compound	symmetry	case	theory	remark	result
VAu8	I4/mmm	(110) surface, 18.5 Å film	r2SCAN	not the ground state; doubtful	average DOS within approximately ±0.2 eV of the Fermi level 0.549 states/eV per atom; degree of spin polarisation around E_F 34.82 %
Zr2V3Mn	R-3m, No. 166	Ti substituting for Zr (Ti_Zr), 1 in 8	r2SCAN	-	lattice parameter along the a axis 5.279 Å; unit-cell edge length c 11.66 Å; average bond length at the dopant site (16 nearest neighbors) 3.000 Å; ΔV/V (per-atom volumes) -1.323 %
BaAgSbSe3	P21/m	(010) surface, 4.2 Å film	PBEsol	-	ionization potential 4.6 eV
Ba7Sr4Ca(10-10) slab	P-3m1, No. 164	11.7 Å film	PBEsol	-	vacuum work function 2.5 eV
SrPt2ZnIn	I-4m2	Cd substituting for Zn, 1 in 5	PBEsol	-	ΔE_sub 0.2 eV
stannite Cu2FeSnS4	-	Zn substituting for Cu (ZnCu), 1 in 8	r2SCAN	not the ground state	ΔE_sub -0.2 eV
ZrPtGa2(001) slab	Pnma, No. 62	9.8 Å film	HSE12	-	average DOS within approximately ±0.2 eV of the Fermi level 0.438 states/eV per atom
MgRuGa	-	slab model of the (110) surface, about 14 Å thick, with Al for the outermost Ga	r2SCAN	-	average DOS within approximately ±0.2 eV of the Fermi level 0.466 states/eV per atom
ordered HfSe1.5Te0.5	Cm, No. 8	-	TM	-	calculated E_LUMO − E_HOMO 0.029 eV
HfZrPtAu	P4mm, No. 99	-	PET-OMat-S (machine-learned potential)	-	mean atomic volume 19 Å3/atom
ScAu2Zn2Ga(11-20) slab	P-3m1, No. 164	6.7 Å film	HSE06	-	vacuum work function 4.3 eV
TiCl3	C2/c	neutral Cl vacancy (site 1 of 3), 32-atom cell	rMS-RPBEl	-	total spin moment per cell 9 Bohr magnetons; maximum site-projected spin moment 1.270 Bohr magnetons
ordered Ta0.5Nb2.5B4	C2, No. 5	-	PET-MAD-S 1.6 (machine-learned potential)	-	polycrystalline transverse sound velocity 4.778 km s⁻¹; Debye temperature from elastic constants 715.2 K
BaSr2Zn	P4mm	neutral Zn vacancy, 32-atom cell, from the pure elements	PBEsol	-	formation energy E_f 0.6 eV
B13C2	R-3m, No. 166	-	LDA	-	average DOS within approximately ±0.4 eV of the Fermi level 0.218 states/eV per atom
NaCoNi2O6	C2/m	-	HSE06	-	calculated largest energy gap near the Fermi level 2.930 eV; calculated E_LUMO − E_HOMO 2.930 eV
SrIr2Ge2	I4/mmm	Ag substituting for Ir, 1 in 10	optB88-vdW	doubtful: it includes the strain energy of another functional's geometry	ΔE_sub 1.5 eV
Cs2GeI4(100) slab	I4/mmm, No. 139	14.5 Å film	LDA	doubtful: it includes the strain energy of another functional's geometry	surface formation energy 0.2 J/m^2
HfTi7C4N4	R3m, No. 160	-	PET-OMat-S (machine-learned potential)	-	stiffness matrix element C44 172.0 GPa; ν (Hill average) 0.230
IrCo3Te8	C2/m, No. 12	-	rVV10	-	average DOS within approximately ±0.4 eV of the Fermi level 0.677 states/eV per atom; Hill-averaged shear modulus G_H 22.84 GPa; polycrystalline Young's modulus (Hill) 59.91 GPa; ν (Hill average) 0.311
chalcopyrite CuAlTe2	-	Cr substituting for Al (CrAl), 1 in 8	MS0	doubtful: it includes the strain energy of another functional's geometry	ΔE_sub 1.5 eV
Hf3ZrS5Se3	P3m1, No. 156	Lu substituting for Hf (LuHf) (site 2 of 3), 1 in 9	r2SCAN+D3(BJ)-ATM	-	ΔE_sub 0.4 eV
YPd5Al2	I4/mmm, No. 139	-	BEEF-vdW	-	calculated band gap 0.0 eV
Zr6NO	P-31c, No. 163	F substituting for O (FO), 1 in 4	LDA	doubtful: it includes the strain energy of another functional's geometry	ΔE_sub 2.1 eV